- C-site B near the boundary between SiO2 and polar-face 4H-SiC, 1.3 Å into the 4H-SiC from interface 1, the Si face, (0001), of 4H-SiC against SiO2, at a site bonded to 4 Si: HSE06 (remark: one site in one model; includes a wider rearrangement of the stack; this method missed its lab check) U_eff = E(q+1) + E(q−1) − 2E(q) at q = 0 1.51 eV
- uncovered (110) face of molybdenum, surface Mo atom (bonded to H and 10 Mo, and to Al of the adsorbate; level with the adsorbate-free surface's top heavy atom) beside the adsorbed product of the step AlHMe2 → AlMe2* + H*, coverage 0.89 per nm²: PBEsol ΔSCF on r2SCAN+rVV10 geometries (remark: its lab check passed, but had no case like this; the product may have lower forms) Mo 3d5/2 binding energy (referenced to the Fermi level, calibrated to one measured line) 227.60 eV, Mo 3d5/2 core-level shift with respect to the substrate line -0.30 eV
- the reaction TiF4* + Si* → TiF3* + SiF* on Si/Ti-terminated Ti5Si3(0001): rev-vdW-DF2 (remark: this method puts whole depositions too far uphill; the program warned about an electronic state) ΔrE for separately adsorbed species 0.00 eV
- amorphous In-Zn-O with In:Zn = 2:1, In atom (bonded to 5 O; 2.81 Å from the defect) at interstitial H (charge -1; as H on metal; nearest metals Zn at 1.6 Å, Zn at 2.2 Å, Zn at 2.7 Å, In at 2.8 Å and Zn at 3.0 Å): r2SCAN (remark: such values missed their lab check, which had only other elements; a learned potential made the glass; usually not the lowest form at this charge; includes a lasting rearrangement of the glass) ¹¹⁵In NMR quadrupolar coupling parameter C_Q 351 MHz, quadrupole asymmetry parameter η 0.58
- aqueous cleavage of the Si-O bond of Si(OH)2-O in the ring Si(OH)2O(SiH2O) (a cluster model of strained SiO2) by HF2⁻ with NH4⁺, 3 further explicit waters, etchant at 1 mol/L, its parts already together, associative path: LC-ωPBE-D3(BJ)/SMD//B3LYP-D4 (remark: this method missed its lab check; the change with temperature is unreliable) log10 of the Eyring rate constant per bond (s⁻¹) at 80 °C and 1 M preassociated etchant 7.0
- pristine p(2×2)-reconstructed Ge(100) with buckled dimers, N atom (bonded to 3 H, and to Ge of the surface) of intact adsorbed NH3, coverage 0.78 per nm²: r2SCAN+rVV10 bond distance R(N–H) 1.02 angstrom, r(N_ads–Ge_surf) 2.12 angstrom, z coordinate relative to the highest non-hydrogen atom of the slab without adsorbate 1.2 angstrom
- CdMg3Te4 (P-43m, No. 215), Ti on the Mg site, an ordered alloy: r2SCAN+rVV10 with HSE06 band edges (remark: this method missed its lab check on levels) zero-phonon energy for electron capture at a centre of charge +1 1.44 eV, dFC (electron capture, initial charge state +1) 0.25 eV, average phonon energy ⟨ħω⟩ for electron trapping at a defect of charge +1 24 meV, Huang–Rhys factor (lower bound) for electron capture in the +1 charge state 10.8, configuration-coordinate crossing-point barrier for electron capture by the +1 charge state 1.39 eV, PL band width W(300 K) for electron capture by the +1 state 0.28 eV
- monolayer GaSe on a polar monolayer of α-In2Se3-type In2Te3, 2×2 on √3×√3 cells, rotated by 30°, the polar layer strained to fit, as the polar layer's dipole switches from away from GaSe to toward it: r2SCAN+rVV10 (remark: not checked against measurements) energy change ΔE 0.51 meV/Å², change in the electric potential rise from the lower to the upper vacuum region 1.935 V, Δ[E_CBM(GaSe) − E_CBM(polar layer)] -0.930 eV, shift in mean atomic-site electrostatic potential of GaSe with respect to that of the polar layer 0.941 V